DFT results

Crystal  Space group  Case  Theory  Result  experiment
Ca$_{2}$ZnN$_{2}$  I4/mmm  under biaxial strain of +1.6% in the (001) plane  PBEsol  softest optical mode frequency at q = 0 (negative if unstable) 152.8 1/cm  -
NbCoSi  P$\bar{6}$2m  -  PET-OMat-S (machine-learned potential)  softest optical mode frequency at q = 0 (negative if unstable) 96.89 1/cm  -
A-type lanthana  -  +1% uniaxial strain parallel to [0001]  PBE  softest optical mode frequency at q = 0 (negative if unstable) 96.22 1/cm; mean electronic dielectric constant ε$_{∞}$ 4.742; orientationally averaged refractive index in the long-wavelength limit 2.178; birefringence (n$_{e}$ − n$_{o}$) -0.035  unstrained La2O3 (P-3m1): electronic permittivity = 4 (from refractive index squared), refractive index = 2
CoNi$_{4}$Si$_{10}$  R$\bar{3}$m  -  MACE-MPA-0 (machine-learned potential)  softest optical mode frequency at q = 0 (negative if unstable) 58.30 1/cm  -